DFT results

Formula, Case, Functional, Remark, "Defect-induced As 3d BE shift in the initial-state approximation (one atom, 1.5 Å from the defect center) [eV]", "Defect-induced Al 2p BE shift in the initial-state approximation (one atom, 1.5 Å from the defect center) [eV]", "Defect-induced Ga 2p BE shift in the initial-state approximation (one atom, 2.5 Å from the defect center) [eV]", "Defect-induced O 1s BE shift in the initial-state approximation (one atom, 2.7 Å from the defect center) [eV]", Initial-state contribution to the defect-induced O 1s binding-energy shift ΔE_B of an individual atom 2.8 Å from the defect center (algebraically lower of 2 distinct shifts at that distance) [eV], "Defect-induced chemical shift of the oxygen 1s binding energy (initial state, one atom, higher-valued of 2 environments at 2.8 Å from the defect centre) [eV]"
Al₂O₃/In₀.₅Ga₀.₅As(110), "As dangling bond (backed by two Ga and one In) with added F (charge -2; 0.7 Å into the amorphous Al2O3 from the interface; nearest its centre are As at 1.5 Å, F at 1.5 Å and Al at 1.5 Å) in a stack", PBEsol on HSE06 geometries, atoms' shifts narrowly missed their lab check; one small model of the interface; the alloy is an ordered stand-in; the passivant doesn't stay bonded at the defect; the defect has rebonded away from its first site, -0.90, -0.89, -0.47, -0.98, -1.25, -0.47